First-principles data

[LDA] cubic PdCs₂H₆ (space group Fm3̄m, no. 225): ε(0) = 5.7
[r²SCAN] Ruddlesden-Popper Zn₂K₃F₇: ε(0) = 7.5
[GGA-PBEsol] orthorhombic GaInB₂N₄ (space group Amm2, no. 38), +2.4% [010] uniaxial strain: ε(0) = 37.5
[r²SCAN+D3(BJ)] monoclinic AlCsTe₂ (space group C2/c, no. 15): ε(0) = 7.6
[GGA-PBEsol] rhombohedral GaIn₃Sc₃N₇ (space group R3m, no. 160), biaxially strained by -0.5% in the (0001) plane (remark: doubtful): ε(0) = 48.5
[r²SCAN+D3(BJ)-ATM] rhombohedral YLi₂RbCl₆ (space group R3̄, no. 148), at 2 GPa: ε(0) = 6.5
[GGA-PBEsol] rhombohedral Cd₃BeTe₃Se (space group R3m, no. 160) (remark: doubtful): ε(0) = 11.4
[GGA-PBEsol] monoclinic SbNO (space group Cc, no. 9), biaxially strained by +1% in the (001) plane, cell otherwise fixed: ε(0) = 8.0